We ran a mean-field microkinetic model on r2SCAN+rVV10//rev-vdW-DF2 (worse than guessing on published processes) on thermal ALD of NiSi on Ni/Si-terminated NiSi(010) (axes b < a < c) from NiCl2, then Si3H8 (doses: 10 Pa for 2 s then 100 Pa for 10 s, with 5 s purges) (remark: this model missed its lab check; growth may be false or begin too cold, as the functionals may put it too far downhill; growth from the precursor alone may be false; some by-products' volatility is assumed; saturation is unsure, as dense layers rebuild the surface; self-limited growth, off the film's composition; the amount may depend on the film's assumed reach) and found that its net areal density of Ni atoms added per cycle at 100 °C is 16 atoms/nm², its net areal density of Si atoms added per cycle at 100 °C is 32 atoms/nm², its net areal density of Ni atoms added per cycle at 200 °C is 20 atoms/nm², its net areal density of Si atoms added per cycle at 200 °C is 40 atoms/nm², its net areal density of Ni atoms added per cycle at 300 °C is 27 atoms/nm² and its net areal density of Si atoms added per cycle at 300 °C is 54 atoms/nm².

When thermal ALD of Ni2Si on Ni-terminated δ-Ni2Si(100) (axes b < a < c) from Ni(CO)4, then SiCl4, then H2 (doses: 10 Pa for 2 s then 100 Pa for 10 s then 100 Pa for 10 s, with 5 s purges) is calculated with a mean-field microkinetic model on rev-vdW-DF2 (worse than guessing on published processes) (remark: this model missed its lab check; growth from the precursor alone may be false; the model has no sink for the precursor's carbon, so any that stays limits growth; unlimited, CVD-like growth from an endless supply of gas, off the film's composition), the net areal density of Ni atoms added per cycle at 100 °C is 1600 atoms/nm² and the net areal density of Si atoms added per cycle at 100 °C is 0.030 atoms/nm².

We ran a mean-field microkinetic model on optB88-vdW//rev-vdW-DF2 (worse than guessing on published processes) on thermal NiSi2 ALD with allylcyclopentadienylnickel pulsed before the co-reactant SiH3Cl on silicon-terminated NiSi2(111) (doses: 10 Pa for 2 s then 100 Pa for 10 s, with 5 s purges) (remark: this model missed its lab check; growth from the precursor alone may be false; the model has no sink for the precursor's carbon, so any that stays limits growth; some by-products' volatility is assumed; saturation is unsure, as dense layers rebuild the surface; no growth of NiSi2; that may be false, as this functional puts deposition too far uphill; not yet steady) and found that its net areal density of Ni atoms added per cycle at 100 °C is 0.0089 atoms/nm² and its net areal density of Si atoms added per cycle at 100 °C is 0.010 atoms/nm².